Simulation summary

Crystal  Space group  Functional  Result
CrCoP2  P2_1/m, No. 11  r2SCAN  Vzz at the Cr nucleus -2.28 ×10²¹ V/m²; EFG asymmetry parameter η at the Cr site 0.18; Cr quadrupolar coupling constant CQ (absolute value) 8.28 MHz; position of the highest-frequency peak in the chromium NQR spectrum 4.16 MHz; Vzz at the Co nucleus 1.17 ×10²¹ V/m²; EFG asymmetry parameter η at the Co site 0.15
Y2Pt3Si2  Pbam, No. 55  r2SCAN  Vzz at the Y nucleus 3.81 ×10²¹ V/m²; EFG asymmetry parameter η at the Y site 0.94; Vzz at the Si nucleus -1.95 ×10²¹ V/m²; EFG asymmetry parameter η at the Si site 0.74
Li3Ag2NpS6  C2/m  r2SCAN  Vzz at the Ag nucleus 1.81 ×10²¹ V/m²; EFG asymmetry parameter η at the Ag site 0.72
FeCu5Ga2  P4/mmm, No. 123  r2SCAN  Vzz at the Fe nucleus -0.20 ×10²¹ V/m²; EFG asymmetry parameter η at the Fe site 0.00
C28H36N2  P-1  r2SCAN+rVV10  Vzz at the N nucleus -7.81 ×10²¹ V/m²; EFG asymmetry parameter η at the N site 0.02; N quadrupolar coupling constant CQ (absolute value) 3.86 MHz; position of the highest-frequency peak in the nitrogen NQR spectrum 2.91 MHz
Au6Ge2Sb  C2/m, No. 12  r2SCAN  Vzz at the Ge nucleus -3.28 ×10²¹ V/m²; EFG asymmetry parameter η at the Ge site 0.51; Ge quadrupolar coupling constant CQ (absolute value) 15.5 MHz; position of the highest-frequency peak in the germanium NQR spectrum 2.54 MHz; Vzz at the Sb nucleus -8.82 ×10²¹ V/m²; EFG asymmetry parameter η at the Sb site 0.15
YScP  I4/mmm  r2SCAN  Vzz at the Y nucleus -3.73 ×10²¹ V/m²; EFG asymmetry parameter η at the Y site 0.00; Vzz at the Sc nucleus 1.88 ×10²¹ V/m²; EFG asymmetry parameter η at the Sc site 0.77; Sc quadrupolar coupling constant CQ (absolute value) 10.0 MHz; position of the highest-frequency peak in the scandium NQR spectrum 2.01 MHz
Ba2SiS  Cmcm  r2SCAN+rVV10  Vzz at the Si nucleus -4.46 ×10²¹ V/m²; EFG asymmetry parameter η at the Si site 0.70; Vzz at the S nucleus 1.05 ×10²¹ V/m²; EFG asymmetry parameter η at the S site 0.24; S quadrupolar coupling constant CQ (absolute value) 1.76 MHz; position of the highest-frequency peak in the sulfur NQR spectrum 0.887 MHz
LaRuGa  Pnma, No. 62  r2SCAN  Vzz at the La nucleus 11.3 ×10²¹ V/m²; EFG asymmetry parameter η at the La site 0.09; La quadrupolar coupling constant CQ (absolute value) 56.3 MHz; position of the highest-frequency peak in the lanthanum NQR spectrum 12.1 MHz; Vzz at the Ru nucleus 9.52 ×10²¹ V/m²; EFG asymmetry parameter η at the Ru site 0.36
Sr5Mg4Ga  P4/mmm, No. 123  r2SCAN  Vzz at the Ga nucleus -1.97 ×10²¹ V/m²; EFG asymmetry parameter η at the Ga site 0.00; Ga quadrupolar coupling constant CQ (absolute value) 8.15 MHz; position of the highest-frequency peak in the gallium NQR spectrum 4.07 MHz
MnPt3Zn2  P4/mmm, No. 123  r2SCAN  Vzz at the Mn nucleus -2.28 ×10²¹ V/m²; EFG asymmetry parameter η at the Mn site 0.00; Mn quadrupolar coupling constant CQ (absolute value) 18.2 MHz; position of the highest-frequency peak in the manganese NQR spectrum 5.46 MHz; Vzz at the Zn nucleus -2.15 ×10²¹ V/m²; EFG asymmetry parameter η at the Zn site 0.00
EuPtH6  R-3m  r2SCAN  Vzz at the Eu nucleus 4.11 ×10²¹ V/m²; EFG asymmetry parameter η at the Eu site 0.00; Eu quadrupolar coupling constant CQ (absolute value) 89.7 MHz; position of the highest-frequency peak in the europium NQR spectrum 26.9 MHz; Vzz at the H nucleus 1.25 ×10²¹ V/m²; EFG asymmetry parameter η at the H site 0.19